DFT results

## C impurity at the Σ9 (114)[1-10] symmetric tilt grain boundary in body-centered cubic Mo, area per solute atom of 0.84 nm²
GGA-PBEsol results
remark: only its sign in r2SCAN was checked against measurements
Rice-Wang change in the work of separation per solute atom (negative if embrittling) (solute left where the cleavage finds it): 0.59 eV

## Cl at the Σ17 (410)[001] symmetric tilt grain boundary in fcc Cu, one solute atom per 0.79 nm²
RPBE results
remark: only its sign in r2SCAN was checked against measurements
Rice-Wang change in the work of separation per solute atom (negative if embrittling) (solute at its most stable site on either fracture surface): -2.67 eV